First-principles data

tetragonal HfMn₂Zn₃ [No. 123] was studied in DFT-PBEsol (remark: not the ground state; without LO-TO splitting), where its highest-frequency Γ mode without LO–TO splitting equals 233 cm⁻¹.
Within PET-OMAD-S (machine-learned potential), hexagonal TaIr₃Al₂ [No. 194] (remark: without LO-TO splitting) is found to have a highest-frequency Γ mode without LO–TO splitting of 380 cm⁻¹.